transition-state theory on PBEsol with r2SCAN+rVV10's prefactor run on a single Mo adatom on Cu(110) under 3% of biaxial tension (remark: not checked against measurements; the adatom is metastable, as it's lower once it enters or rearranges the surface) finished: rate per path of hopping in the easiest direction (25 °C) = 1.5e+09 s⁻¹, rate per path of hopping in the easiest direction (100 °C) = 6e+09 s⁻¹, rate per path of hopping in the easiest direction (250 °C) = 2.9e+10 s⁻¹, rate per path of hopping in the easiest direction (400 °C) = 7e+10 s⁻¹
transition-state theory on r2SCAN+rVV10 run on a single Cu adatom on Ta(110) with Si in a quarter of its top layer (remark: not checked against measurements; the added element's arrangement is assumed) finished: rate per path of hopping in the easiest direction (25 °C) = 7.9 s⁻¹, rate per path of hopping in the easiest direction (100 °C) = 1800 s⁻¹, rate per path of hopping in the easiest direction (250 °C) = 860000 s⁻¹, rate per path of hopping in the easiest direction (400 °C) = 2.6e+07 s⁻¹
transition-state theory on rev-vdW-DF2 with r2SCAN+rVV10's prefactor run on single Y adatom on one-layer MoS2 (remark: the same calculation in r2SCAN+rVV10 missed its lab check on barriers) finished: rate per path of hopping in the easiest direction (25 °C) = 5.4e+06 s⁻¹, rate per path of hopping in the easiest direction (100 °C) = 8.4e+07 s⁻¹, rate per path of hopping in the easiest direction (250 °C) = 1.9e+09 s⁻¹, rate per path of hopping in the easiest direction (400 °C) = 1.1e+10 s⁻¹
transition-state theory on r2SCAN+rVV10 run on single Si adatom on bare Si(100), with buckled dimers (p(2×2)) (remark: this method missed its lab check on barriers; the search for paths was incomplete; a saddle lies slightly off the traced path; probably depends on the cell's size) finished: rate per path of hopping in the easiest direction (25 °C) = 1.1 s⁻¹, rate per path of hopping in the easiest direction (100 °C) = 410 s⁻¹, rate per path of hopping in the easiest direction (250 °C) = 350000 s⁻¹, rate per path of hopping in the easiest direction (400 °C) = 1.4e+07 s⁻¹
transition-state theory on PBEsol with r2SCAN+rVV10's prefactor run on isolated Ru adatom on Ru(0001) with in-surface Ni at a concentration of 1/4 ML (remark: not checked against measurements; the added element's arrangement is assumed) finished: rate per path of hopping in the easiest direction (25 °C) = 0.0011 s⁻¹, rate per path of hopping in the easiest direction (100 °C) = 1.6 s⁻¹, rate per path of hopping in the easiest direction (250 °C) = 6200 s⁻¹, rate per path of hopping in the easiest direction (400 °C) = 610000 s⁻¹
transition-state theory on r2SCAN+rVV10 with RPBE's prefactor run on isolated Co adatom on Co(0001) with 0.25 ML C (remark: not checked against measurements; the added element's arrangement is assumed) finished: rate per path of hopping in the easiest direction (25 °C) = 0.0038 s⁻¹, rate per path of hopping in the easiest direction (100 °C) = 4.7 s⁻¹, rate per path of hopping in the easiest direction (250 °C) = 16000 s⁻¹, rate per path of hopping in the easiest direction (400 °C) = 1.4e+06 s⁻¹
transition-state theory on r2SCAN+rVV10 run on single ruthenium adatom on Mo(110) whose surface layer is a quarter Zn (remark: not checked against measurements; the added element's arrangement is assumed) finished: rate per path of hopping in the easiest direction (25 °C) = 1.2e-08 s⁻¹, rate per path of hopping in the easiest direction (100 °C) = 0.00014 s⁻¹, rate per path of hopping in the easiest direction (250 °C) = 5.7 s⁻¹, rate per path of hopping in the easiest direction (400 °C) = 2100 s⁻¹
transition-state theory on r2SCAN+rVV10 run on a single Al adatom on Al(111) with Ge in a quarter of its top layer (remark: not checked against measurements; the added element's arrangement is assumed; only a scale, as the barrier is under 3 kT) finished: rate per path of hopping in the easiest direction (100 °C) = 2.2e+11 s⁻¹, rate per path of hopping in the easiest direction (250 °C) = 5e+11 s⁻¹, rate per path of hopping in the easiest direction (400 °C) = 8e+11 s⁻¹
transition-state theory on r2SCAN+rVV10 run on single copper adatom on W(110) whose surface layer is a quarter Ga (remark: not checked against measurements; the added element's arrangement is assumed) finished: rate per path of hopping in the easiest direction (25 °C) = 2000 s⁻¹, rate per path of hopping in the easiest direction (100 °C) = 120000 s⁻¹, rate per path of hopping in the easiest direction (250 °C) = 1.3e+07 s⁻¹, rate per path of hopping in the easiest direction (400 °C) = 1.8e+08 s⁻¹
transition-state theory on r2SCAN+rVV10 run on single O adatom on one-layer WSe2 (remark: this method missed its lab check on barriers; the saddle lies beneath the surface) finished: rate per path of hopping in the easiest direction (25 °C) = 2.6e-27 s⁻¹, rate per path of hopping in the easiest direction (100 °C) = 2.5e-19 s⁻¹, rate per path of hopping in the easiest direction (250 °C) = 3.4e-10 s⁻¹, rate per path of hopping in the easiest direction (400 °C) = 4e-05 s⁻¹
transition-state theory on r2SCAN+rVV10 with PBEsol's prefactor run on Pt adatom on Ti(0001) (remark: this method missed its lab check on barriers) finished: rate per path of hopping in the easiest direction (25 °C) = 1.7e+09 s⁻¹, rate per path of hopping in the easiest direction (100 °C) = 7.1e+09 s⁻¹, rate per path of hopping in the easiest direction (250 °C) = 3.7e+10 s⁻¹, rate per path of hopping in the easiest direction (400 °C) = 9.3e+10 s⁻¹
transition-state theory on HSE06//r2SCAN+rVV10 with r2SCAN+rVV10's prefactor run on single Mo adatom on one-layer MoTe2 (remark: the same calculation in r2SCAN+rVV10 missed its lab check on barriers; the adatom is metastable, as it's lower once it enters or rearranges the surface; functionals disagree on its spin; only a scale, as the barrier is under 3 kT) finished: rate per path of hopping in the easiest direction (400 °C) = 1.8e+11 s⁻¹
transition-state theory on r2SCAN+rVV10 run on Co adatom on Rh(100) (remark: this method missed its lab check on barriers; the program warned about an electronic state) finished: rate per path of hopping in the easiest direction (25 °C) = 0.073 s⁻¹, rate per path of hopping in the easiest direction (100 °C) = 42 s⁻¹, rate per path of hopping in the easiest direction (250 °C) = 58000 s⁻¹, rate per path of hopping in the easiest direction (400 °C) = 3.2e+06 s⁻¹
transition-state theory on rev-vdW-DF2 with r2SCAN+rVV10's prefactor run on single Ru adatom on one-layer WS2 (remark: the same calculation in r2SCAN+rVV10 missed its lab check on barriers) finished: rate per path of hopping in the easiest direction (25 °C) = 4.7e-05 s⁻¹, rate per path of hopping in the easiest direction (100 °C) = 0.17 s⁻¹, rate per path of hopping in the easiest direction (250 °C) = 1900 s⁻¹, rate per path of hopping in the easiest direction (400 °C) = 340000 s⁻¹
transition-state theory on RPBE with rev-vdW-DF2's prefactor run on a single Ru adatom on bare β-Mo2N(001) (remark: the same calculation in r2SCAN+rVV10 missed its lab check on barriers) finished: rate per path of hopping in the easiest direction (25 °C) = 0.015 s⁻¹, rate per path of hopping in the easiest direction (100 °C) = 9.8 s⁻¹, rate per path of hopping in the easiest direction (250 °C) = 16000 s⁻¹, rate per path of hopping in the easiest direction (400 °C) = 990000 s⁻¹
transition-state theory on r2SCAN+rVV10 with PBEsol's prefactor run on Cu adatom on Hf(0001) (remark: this method missed its lab check on barriers; the slab's magnetism may be an artefact) finished: rate per path of hopping in the easiest direction (25 °C) = 2.7e+10 s⁻¹, rate per path of hopping in the easiest direction (100 °C) = 6.3e+10 s⁻¹
transition-state theory on PBEsol with r2SCAN+rVV10's prefactor run on one adsorbed Rh atom on the bare (100) surface of MgO (remark: the same calculation in r2SCAN+rVV10 missed its lab check on barriers) finished: rate per path of hopping in the easiest direction (25 °C) = 5.5e+09 s⁻¹, rate per path of hopping in the easiest direction (100 °C) = 1.5e+10 s⁻¹
transition-state theory on RPBE with r2SCAN+rVV10's prefactor run on a single Mo adatom on Ir(111) under 1.5% of biaxial compression (remark: not checked against measurements) finished: rate per path of hopping in the easiest direction (25 °C) = 7300 s⁻¹, rate per path of hopping in the easiest direction (100 °C) = 410000 s⁻¹, rate per path of hopping in the easiest direction (250 °C) = 4e+07 s⁻¹, rate per path of hopping in the easiest direction (400 °C) = 5.1e+08 s⁻¹
transition-state theory on r2SCAN+rVV10 run on lone iridium adatom on otherwise adsorbate-free β-Si3N4(0001) (remark: this method missed its lab check on barriers; the surface is metastable, as it has a lower form) finished: rate per path of hopping in the easiest direction (25 °C) = 1.6e-33 s⁻¹, rate per path of hopping in the easiest direction (100 °C) = 2.1e-24 s⁻¹, rate per path of hopping in the easiest direction (250 °C) = 5.3e-14 s⁻¹, rate per path of hopping in the easiest direction (400 °C) = 3.1e-08 s⁻¹
transition-state theory on r2SCAN+rVV10 run on one adsorbed N atom on the bare (100) surface of ZrN (remark: this method missed its lab check on barriers; the program warned about an electronic state; the prefactor is assumed, and may be tenfold off) finished: rate per path of hopping in the easiest direction (25 °C) = 22 s⁻¹, rate per path of hopping in the easiest direction (100 °C) = 5400 s⁻¹, rate per path of hopping in the easiest direction (250 °C) = 3.2e+06 s⁻¹, rate per path of hopping in the easiest direction (400 °C) = 1.2e+08 s⁻¹
transition-state theory on PBEsol run on a single Zr adatom on Zr(0001) (remark: the same calculation in r2SCAN+rVV10 missed its lab check on barriers; only a scale, as the barrier is under 3 kT) finished: rate per path of hopping in the easiest direction (25 °C) = 1.1e+11 s⁻¹, rate per path of hopping in the easiest direction (100 °C) = 1.8e+11 s⁻¹, rate per path of hopping in the easiest direction (250 °C) = 3.2e+11 s⁻¹, rate per path of hopping in the easiest direction (400 °C) = 4.5e+11 s⁻¹
transition-state theory on HSE06//r2SCAN+rVV10 with r2SCAN+rVV10's prefactor run on a single Pt adatom on bare AlN(10-10) (remark: the same calculation in r2SCAN+rVV10 missed its lab check on barriers) finished: rate per path of hopping in the easiest direction (25 °C) = 1.1 s⁻¹, rate per path of hopping in the easiest direction (100 °C) = 330 s⁻¹, rate per path of hopping in the easiest direction (250 °C) = 230000 s⁻¹, rate per path of hopping in the easiest direction (400 °C) = 8.4e+06 s⁻¹
transition-state theory on PBEsol with r2SCAN+rVV10's prefactor run on Ru adatom on single-layer 1T-SnS2 (remark: the same calculation in r2SCAN+rVV10 missed its lab check on barriers; assumes that the spin changes freely along the path; functionals disagree on its spin) finished: rate per path of hopping in the easiest direction (25 °C) = 6e-33 s⁻¹, rate per path of hopping in the easiest direction (100 °C) = 7.1e-24 s⁻¹, rate per path of hopping in the easiest direction (250 °C) = 1.6e-13 s⁻¹, rate per path of hopping in the easiest direction (400 °C) = 8.6e-08 s⁻¹